WC run on B2NAs in Pmn21 (remark: doubtful: it includes the strain energy of another functional's geometry) finished: E_form = 0.0 eV per atom
mBEEF run on Ca3ZnO4 in Pm finished: E_form = -2.7 eV per atom
LAK run on TiPdSn in P6_3/mmc finished: E_form = -0.4 eV per atom
HSE06 run on KTlPbI4 in Cm finished: E_form = -1.0 eV per atom
MS-B86bl run on GeSi3O8 in Pmmm finished: E_form = -2.2 eV per atom
WC run on Ba2PtO4 in Pbam (remark: doubtful: it includes the strain energy of another functional's geometry) finished: E_form = -1.8 eV per atom
PBEsol run on TaNi2Ga in P4/mmm finished: E_form = -0.3 eV per atom
r2SCAN run on ZrSi2C3 in Pmm2 finished: E_form = -0.1 eV per atom
HSE06 run on V4C3 in Cmmm (remark: doubtful: it includes the strain energy of another functional's geometry) finished: E_form = -0.6 eV per atom
LDA run on Fe6Co4NiPt in C2/m (remark: doubtful: it includes the strain energy of another functional's geometry) finished: E_form = 0.1 eV per atom
r²SCAN+SOC run on RbNaCdF6 in P312 (remark: doubtful: a missing or small moment may come from starting with too little spin, or none) finished: E_form = -2.0 eV per atom
r²SCAN+D3(BJ)-ATM run on RbAuSe2O8 in P-1 (remark: doubtful: it includes the strain energy of another functional's geometry) finished: E_form = -0.8 eV per atom
MS2 run on CaPtGa in P6_3/mmc finished: E_form = -0.8 eV per atom
AM05 run on RuCu2Al2 in P3m1 finished: E_form = -0.1 eV per atom
PET-OMat-S (machine-learned potential) run on CaZrPd2 in P4/mmm finished: E_form = -0.7 eV per atom
LDA run on FePbF6 in R-3 (remark: doubtful: it includes the strain energy of another functional's geometry) finished: E_form = -2.3 eV per atom
BLYP run on YOs2Al2B in P4/mmm finished: E_form = -0.6 eV per atom
PET-OMat-S (machine-learned potential) run on GaAl5N3P3 in P3m1 finished: E_form = -0.7 eV per atom
r2SCAN run on CaMg2As2O8 in P-3 finished: E_form = -2.3 eV per atom
LDA run on CsRbCu4V2S8 in Pm (remark: doubtful: it includes the strain energy of another functional's geometry) finished: E_form = -0.9 eV per atom
r2SCAN run on Gd3InO in P-4m2 finished: E_form = -1.5 eV per atom
HSE06+D3(BJ) run on ZnF2 in R-3m (remark: doubtful: it includes the strain energy of another functional's geometry) finished: E_form = -2.4 eV per atom [expt.: ZnF2 (P42/mnm): formation enthalpy = -764.4 kJ/mol (298 K, fluorine bomb calorimetry)]
PET-MAD-S 1.6 (machine-learned potential) run on V4AuSiC2 in P-6m2 finished: E_form = -0.5 eV per atom
PBEsol run on SrGeV2O8 in P-3 finished: E_form = -2.4 eV per atom
r2SCAN run on LaYAg2 in P4/mmm finished: E_form = -0.3 eV per atom
HSE06 run on HfTiCo2W2 in Imm2 finished: E_form = 0.2 eV per atom
SevenNet-l3i5 (machine-learned potential) run on Lu2ZrO5 in C2/c finished: E_form = -3.5 eV per atom
PBEsol run on Al3GaO4 in P1 finished: E_form = -2.2 eV per atom
MACE-MPA-0 (machine-learned potential) run on MgYZn2Pb in I-4m2 finished: E_form = -0.2 eV per atom
WC run on BNbO4 in F-43m finished: E_form = -2.6 eV per atom
PBEsol run on Sc2GaAlN4 in C2/m finished: E_form = -1.4 eV per atom
SevenNet-l3i5 (machine-learned potential) run on ZrAuIn in P6_3mc finished: E_form = -0.5 eV per atom